First-principles data

Crystal & Space group & Case & Theory & Theoretical smallest direct gap [eV] \\
\hline
InGa2N3 & I-4m2 & -2% uniaxial strain along [001] & DFT (LDA) & 0.764 \\